DFT-r2SCAN run on Mg-doped Σ19 (116)[1-10] symmetric tilt grain boundary of bcc Mo, taking the place of molybdenum atoms, 3.27 solute atoms per square nanometre finished: min. Mg-Mo interatomic distance, d_min = 2.74 Å, net atomic charge of the Mg solute from Bader analysis = 1.56 e, additional expansion perpendicular to the boundary plane vs. the clean boundary = 0.04 Å